First-principles data

tetragonal RuNb$_{2}$B$_{2}$ (space group P4/mnc, no. 128)
functional: r2SCAN
volume-normalised absorption cross-section of a small spherical particle in water over 400–700 nm: 10 μm²/μm³
volume-normalised absorption cross-section of a small spherical particle in water over 700–1350 nm: 4.3 μm²/μm³

LaPtAl2Si (space group I4mm)
functional: r2SCAN
volume-normalised absorption cross-section of a small spherical particle in water over 400–700 nm: 14 μm²/μm³
volume-normalised absorption cross-section of a small spherical particle in water over 700–1350 nm: 4.9 μm²/μm³

tetragonal Pt$_{3}$ZrCa$_{2}$Si$_{4}$ (space group P-4m2, no. 115)
functional: r2SCAN
volume-normalised absorption cross-section of a small spherical particle in water over 400–700 nm: 20 μm²/μm³
volume-normalised absorption cross-section of a small spherical particle in water over 700–1350 nm: 6.4 μm²/μm³

monoclinic HfY$_{2}$K$_{3}$S$_{6}$ (space group C2/m, no. 12)
functional: r2SCAN
volume-normalised absorption cross-section of a small spherical particle in water over 400–700 nm: 1.7 μm²/μm³
volume-normalised absorption cross-section of a small spherical particle in water over 700–1350 nm: 5.7 μm²/μm³